First-principles data

Task: estimate the PBEsol result for CaF2-type CoSi2 (+2% uniaxial strain parallel to [110]).
Answer: lowest zone-centre optic mode frequency (negative when imaginary) 321.2 1/cm, electron-phonon coupling parameter 0.390 and electron mean free path at 300 K 10.35 nm